r2SCAN gives IrSr2NaO6 (P21/c, no. 14) a bulk modulus K of 86 GPa.
r2SCAN gives a (110)-oriented W2Ba2N5 surface (C2/m, no. 12) a work function φ of 1.34 eV.
the study of adsorption in HSE06 (starting from r2SCAN's structures) predicts that a (110)-oriented MoTa2 surface (I4/mmm, no. 139) has an oxygen adsorption energy calculated with the HSE06 hybrid functional of -2.132 eV.
r2SCAN predicts that a (100)-oriented A15 AlNb3 surface has a surface energy of 2.23 J/m².
LDA gives PdAl (P213) a volume per atom of 13.9 A^3/atom.
r2SCAN predicts that the (111) surface of ThB6 (Pm-3m) has a work function φ of 3.47 eV. Experiment gives ThB6 (Pm-3m) a work function of 2.92 eV (Richardson constant 0.3 A/cm2K2).
r2SCAN+rVV10 predicts that a (110)-oriented RbClF surface (P4/mmm, no. 123) has a semilocal IP of 5.87 eV and a semilocal EA of 2.92 eV.
r2SCAN predicts that Hf2Y2N3 (C2/m, no. 12) has a magnetization M of 0.00 Bohr magnetons per atom.